Computed values

Q: What does r²SCAN+rVV10 give for C14H10N6O4Zn (space group Cc)?
A: The hole effective mass at 6 degrees from the direction perpendicular to the bc plane is 33 mₑ and the hole mass 6° off the c-axis is 44 mₑ.

Task: estimate the r2SCAN result for CuGaW2O8 (space group C2/c).
Answer: hole effective mass mh* at 2° from [100] 3.0 mₑ, hole effective mass at 2° from the c* axis 6.0 mₑ and mh* (∥ b) 11 mₑ

Q: What does r²SCAN+rVV10 give for monoclinic TlGaSe2 (space group C2/c)?
A: The hole effective mass at 3° from the c* axis is 0.15 mₑ, the hole effective mass mh* at 3° from [100] is 0.58 mₑ and the mh* (∥ b) is 0.59 mₑ.

Task: estimate the r²SCAN+U result for cesium vanadium fluoride (CsVF₅) (space group C2/c, monoclinic).
Answer: effective hole mass along the crystallographic c axis 34 mₑ

Q: What does r²SCAN+rVV10 give for C11H8N2 (space group Cc)?
A: The mh* (∥ b) is 2.4 mₑ and the effective hole mass along the crystallographic c axis is 11 mₑ.

Q: What does r²SCAN+rVV10 give for Br₄INaSn₂ (space group C2/m, monoclinic)?
A: The effective mass of holes in a direction inclined at 17° to [101] is 0.50 mₑ, the mh* (∥ b) is 1.2 mₑ and the effective mass of holes in a direction inclined at 6° to [101̄] is 1.3 mₑ.

Q: What does r²SCAN+rVV10 give for neodymium yttrium chloride (NdYCl₃) (space group C2/m, monoclinic)?
A: The mh* (∥ b) is 1.4 mₑ, the mh* (∥ a) is 1.8 mₑ and the hole effective mass mh* normal to the (001) plane is 45 mₑ.

Task: estimate the r²SCAN+rVV10 result for cesium neodymium tin sulfide (CsNdSnS₄) (space group P2₁/m, monoclinic).
Answer: mh* (∥ b) 0.40 mₑ, hole effective mass mh* at 2° from [100] 8.6 mₑ and hole effective mass at 2° from the c* axis 27 mₑ

Q: What does r²SCAN+rVV10 give for Tl3NpSb2Se6 (space group C2/m)?
A: The effective mass of holes in a direction inclined at 9° to [101̄] is 1.3 mₑ, the effective mass of holes in a direction inclined at 14° to [101] is 2.4 mₑ and the mh* (∥ b) is 6.0 mₑ.

Q: What does r²SCAN+rVV10 give for potassium lithium cerium sulfide (KLiCeS₃) (space group P2₁/m, monoclinic)?
A: The mh* (∥ b) is 4.2 mₑ, the hole effective mass at 2 degrees from the direction perpendicular to the bc plane is 6.6 mₑ and the hole mass 2° off the c-axis is 14 mₑ.

Task: estimate the r²SCAN+rVV10 result for sodium niobium bromide (Na₃NbBr₇) (space group Cm, monoclinic).
Answer: mh* (∥ a) 3.0 mₑ and mh* (∥ b) 5.9 mₑ

Task: estimate the r²SCAN+rVV10 result for sodium copper indium selenide (NaCuIn₂Se₄) (space group I4̄, tetragonal).
Answer: mh (∥ ab) 1.4 mₑ and effective hole mass along the crystallographic c axis 0.90 mₑ

Q: What does r2SCAN give for indium tin sulfide (In₁₀SnS₁₄) (space group Pm, monoclinic)?
A: The mh* (∥ b) is 1.3 mₑ, the hole effective mass at 2 degrees from the direction perpendicular to the bc plane is 2.8 mₑ and the hole mass 2° off the c-axis is 5.0 mₑ.

Task: estimate the r²SCAN+rVV10 result for InGaBr4 (space group P2/c).
Answer: hole effective mass at 20 degrees from the direction perpendicular to the bc plane 1.4 mₑ, mh* (∥ b) 2.3 mₑ and hole mass 20° off the c-axis 3.9 mₑ

Task: estimate the r2SCAN result for I₃O₁₃TlV₂ (space group Ima2, orthorhombic).
Answer: effective hole mass along the crystallographic c axis 0.75 mₑ, mh* (∥ a) 9.2 mₑ and mh* (∥ b) 13 mₑ

Q: What does r²SCAN+U give for F₉O₃V₄ (space group P1, triclinic)?
A: The hole effective mass at 15° from the b axis is 2.8 mₑ and the hole effective mass at 16 degrees from the direction perpendicular to the bc plane is 3.6 mₑ.